At the DFT-r2SCAN level, Sc2In2S [R-3m] shows an a-axis lattice constant of 3.527 angstrom, a lattice parameter c of 31.45 angstrom, a mass per unit volume of 5.171 g cm⁻³, an average nearest-neighbor distance of 2.645 angstrom and a shortest interatomic contact of 2.530 angstrom.
At the DFT-PBEsol level, an Ag-on-Nb substitution in L12 Ru₃Nb [Pm3̄m] (1 in every 8 substituted) shows a mean density of states in a window of roughly ±0.4 eV centred on EF of 1.121 states/eV per atom.